Zr2Hf4SeS in Amm2, #38; DFT-LDA (remark: doubtful: it includes the strain energy of another functional's geometry); mixing energy relative to ZrHf2S and ZrHf2Se in the Cmcm structure: 2.661 meV/atom